First-principles data

rev-vdW-DF2//r2SCAN+rVV10 gives the reaction CH3O3S* → CH3O2S* + O* at a full inhibitor layer of methanesulfonic acid (bound by MeSO3H → CH3SO3* + ½ H2; 5.4 per nm²) on bare Cu(111) (1.48 nm² cell) (remark: r2SCAN+rVV10 missed its lab check on layers' densities and losses; other bonds change too) a largest on-path barrier, referenced to a local minimum along the path of 1.58 eV.